Formula  Space group  System  Theory  Remark  Electron effective mass [m_0]
rhombohedral CsLuCl2Br2  R3m  at p = 1.5 GPa  DFT-PBEsol  doubtful  1.36
tetragonal LaVSe4  I4_1/a  -  AM05  -  1.67
triclinic Mg4ZrTiO8  P-1  -  DFT-r2SCAN  doubtful  3.51
Li3PSe4  Pmn21  -0.8% biaxial strain in the (010) plane  DFT-PBEsol  doubtful  0.62
hexagonal SrNiO3  P63/mmc  at 6 GPa  vdW-DF  -  1.33
monoclinic SnSi3O8  C2  -  N12  -  1.00
orthorhombic NaLa2O3H  Immm  -  r2SCAN+rVV10  -  0.86
trigonal CsNaGeF6  P312  -  DFT-HSE06  -  0.59
tetragonal SrAg2S2  I4_1/amd  +1.5% strain along [100], no Poisson relaxation  DFT-r2SCAN  doubtful: the result may have an error that comes from the set-up or the analysis  0.35
Sb4SSe3Te2  R3m  -3% biaxial strain in the (0001) plane  TASK  doubtful  0.32
tetragonal KNaSe  P4/nmm  -  DFT-r2SCAN  -  0.27
triclinic C10H12P2O4  P-1  at p = 2 GPa  HSE06+D3  -  1.29
monoclinic C4H3BrN2  P2_1/c  at p = 3 GPa  HSE06+D3(BJ)  -  2.93
half-Heusler VCoGe  -  -  DFT (LDA)  -  0.36
monoclinic ZrPt2Se6  C2/m  under biaxial strain of +1.2% in the (001) plane  TM  -  0.66
triclinic C7H9NO2S  P1  -  r2SCAN+D3(BJ)  doubtful  2.52